Simulation summary

the gas-phase dissociation AlMe2(iBu) → AlMe2 + iBu was studied in PBE0-D3(BJ)//ωB97X-D3(BJ) (remark: not checked against measurements), where its bond dissociation energy (BDE) at 0 K equals 3.19 eV.

the gas-phase dissociation AlH2Me → AlH2 + CH3 was studied in r2SCAN-D4//ωB97X-D3(BJ) (remark: not checked against measurements), where its bond dissociation energy (BDE) at 0 K equals 3.22 eV.

Within ωB97M-V//ωB97X-D3(BJ), the gas-phase dissociation Bi(SH)3 → Bi(SH)2 + SH (remark: not checked against measurements) is found to have a bond dissociation energy (BDE) at 0 K of 2.28 eV.

the gas-phase bond fission of ZrCl(OH) yielding Zr(OH) + Cl was studied in r2SCAN-D4//ωB97X-D3(BJ) (remark: not checked against measurements; a ground state's spin is unsure), where its bond dissociation energy (BDE) at 0 K equals 5.42 eV.